## trigonal Pd<sub>2</sub>In<sub>3</sub> intermetallic (P-3m1, trigonal), In-site Li (6-fold site), site fraction 1/18
r²SCAN results
remark: doubtful
N(E) within ~0.4 eV of E<sub>F</sub>: 0.269 states/eV per atom

## Zr2TiVS8 (P2/m), Cl substituting for S (site 4 of 4), 1 in 16
r2SCAN+D3(BJ) results
N(E) within ~0.4 eV of E<sub>F</sub>: 0.158 states/eV per atom
spin polarization P close to the Fermi level: 88.01 %
total spin moment per cell: 3 μB
maximum local spin moment: 1.660 μB

## trigonal V<sub>6</sub>Ge<sub>2</sub>P (P31m, trigonal), neutral vanadium antisite on the Ge site, 27 atoms per supercell
r²SCAN results
N(E) within ~0.4 eV of E<sub>F</sub>: 0.724 states/eV per atom

## orthorhombic Cu<sub>2</sub>AlTeSe<sub>2</sub> (Cmc2<sub>1</sub>, orthorhombic)
HISS results
N(E) within ~0.4 eV of E<sub>F</sub>: 0.441 states/eV per atom

## D019 Ti<sub>3</sub>In (P6<sub>3</sub>/mmc, hexagonal), In-site Bi, site fraction 1/6
TM results
N(E) within ~0.4 eV of E<sub>F</sub>: 1.188 states/eV per atom

## cubic yttrium copper oxide YCu<sub>7</sub>O<sub>12</sub> (Im-3, cubic)
SOGGA11 results
N(E) within ~0.4 eV of E<sub>F</sub>: 0.416 states/eV per atom

## orthorhombic tin cadmium telluride Sn<sub>2</sub>CdTe<sub>3</sub> (Fmmm, orthorhombic)
HISS results
N(E) within ~0.4 eV of E<sub>F</sub>: 0.120 states/eV per atom

## delta′-NbN (P6<sub>3</sub>/mmc, hexagonal), N-site F, x_F = 5.56%
HSE06 results
N(E) within ~0.4 eV of E<sub>F</sub>: 0.152 states/eV per atom